Computed values

ZrSnTe (space group P4/nmm) by DFT (r2SCAN) (remark: without LO-TO splitting) => highest optical phonon frequency at Γ 212 cm⁻¹